Computed values

Within HSE06, InAl₄PAs₄ [Cm, monoclinic] is found to have an average distance from Al to its 4 nearest neighbors of 2.450 Å.

Within r2SCAN, Al₄GeO₈ [C2/m, monoclinic] is found to have an average distance from Al to its 4 nearest neighbors of 1.826 Å.

ScAl2BN4 [Pm] was studied in r2SCAN, where its average distance from Al to its 4 nearest neighbors equals 1.898 Å and its average distance from B to its 4 nearest neighbors equals 1.714 Å.

Sr₂Al₇GaS₁₄ [P1, triclinic] was studied in HSE06, where its average distance from Al to its 4 nearest neighbors equals 2.254 Å.

Within HSE06, Sc2Al3AgSe8 [Imm2] is found to have an average distance from Al to its 4 nearest neighbors of 2.512 Å.

Ag3AlGa2Se6 [C2] was studied in r2SCAN, where its average distance from Al to its 4 nearest neighbors equals 2.415 Å and its average distance from Ga to its 4 nearest neighbors equals 2.437 Å.

Al2Ga3Sb2As3 [Cm] was studied in r2SCAN, where its average distance from Al to its 4 nearest neighbors equals 2.528 Å and its average distance from Ga to its 4 nearest neighbors equals 2.548 Å.

InAl₂GaO₆ [Cm, monoclinic] was studied in HSE06, where its average distance from Al to its 4 nearest neighbors equals 1.855 Å and its average distance from Ga to its 4 nearest neighbors equals 1.835 Å.

In₂AlN₃ [Pm, monoclinic] was studied in HSE06, where its average distance from Al to its 4 nearest neighbors equals 1.938 Å.

Within r2SCAN, BaAlGaSe4 [Ama2] is found to have an average distance from Al to its 4 nearest neighbors of 2.404 Å.

Within HSE06, InAlGa₃PAs₄ [Cm, monoclinic] is found to have an average distance from Al to its 4 nearest neighbors of 2.438 Å and an average distance from Ga to its 4 nearest neighbors of 2.456 Å.

AlGaTe₃ [Cc, monoclinic] was studied in PBEsol, where its average distance from Al to its 4 nearest neighbors equals 2.638 Å and its average distance from Ga to its 4 nearest neighbors equals 2.641 Å.